crystal	space group	system	theory	result
CoPdNi	P3m1, #156	-	DFT (PBEsol)	formation energy 0.08 eV atom⁻¹
(100)-oriented ordered PbSe₀.₈Te₀.₂ surface	C2/m, #12	6.3 Å thin film	optB86b-vdW	conduction band minimum below the vacuum level 4.23 eV